Calculated properties

[r2SCAN+rVV10] P21/m HfTe3(001) on P63mc InN(11-20): shortest distance across the interface = 2.19 Å, interface dipole = -0.14 eV
[r2SCAN+rVV10 with HSE06 band edges] Pnnm Pd2B(110)/R3m InSe(0001) (remark: this method failed a lab check: a barrier's change between two metals on one substrate): n-type Schottky barrier height = -0.15 eV, p-type Schottky barrier height = 1.27 eV
[r²SCAN] a-SiO2/predominantly crystalline HfO2 with an oxide dipole layer of Cs (remark: a learned potential made the glass): additional thickness = 3.969 Å, relative energy per cation (crystalline oxide = 0) = -1.587 eV
[r²SCAN] substitutional Te on the As site at the Ag(110)/GaAs(110) interface, 0.73 x 10^14 cm^-2 (remark: an idealized interface; this method failed its lab check on Si and Ge): change in electron barrier height upon doping = -0.02 eV
[r2SCAN with HSE06 band edges] interface between ZrN and BP(001) (remark: this method failed a lab check: a barrier's change between two contacts on one III–V crystal; this method failed a lab check: a barrier's change between two nitrides or other such compounds on Si or Ge): n-type Schottky barrier height = 1.52 eV, p-type Schottky barrier height = 0.43 eV
[r2SCAN+rVV10] CuPd(110) on NbSi2(0001) (C40 structure) (remark: this method failed its lab check): work of separation (WoS) = 4.13 J/m2, Wad (capped at 2γ_metal) = 3.90 J/m2, contact angle (CA) = 0 deg
[r2SCAN+rVV10] CuZn(110) bonded to Sr-terminated SrHfO3(010): vertical distance across the interface = 2.79 Å
[r2SCAN+rVV10] Pbam Ti9Se2(010) on top of Fm-3m Al(111): work of interfacial separation = 2.10 J/m2, shortest distance across the interface = 2.69 Å, ΔΦ (Ti9Se2 relative to Al) = -0.12 eV
[r²SCAN] amorphous B0.8Sn0.2O1.6 on 4H-SiC (remark: a learned potential made the glass): gate dielectric density = 2.708 g cm⁻³, gate dielectric optical permittivity ε_opt = 2.377
[r2SCAN+rVV10] P63/mmc Tb(10-11) on top of Pnma Ca3SiO(001): shortest distance across the interface = 2.32 Å, interface dipole = 1.28 eV
[r2SCAN+rVV10] Tl(0001) bonded to MgGa2O4(001): vertical distance across the interface = 2.94 Å
[r2SCAN+rVV10 with HSE06 band edges] GaS on InSe (remark: this method failed a lab check: barrier for holes): VBO (InSe relative to GaS) = 0.383 eV